Task: estimate the rev-vdW-DF2 result for monoclinic LiSeSbS (Pm).
Answer: atomic volume 23.7 Å3/atom

Q: What does GGA-PBEsol give for monoclinic NiCoRh2 (C2/m)?
A: The formation energy is 0.07 eV per atom.